DFT results

According to r²SCAN+SOC, Os2Pd4Ru in C2/m, #12 (remark: doubtful: it includes the strain energy of another functional's geometry) has an excess enthalpy over a mechanical mixture of C2/m Os3Pd4 and C2/m Ru3Pd4 of -3.587 meV atom⁻¹.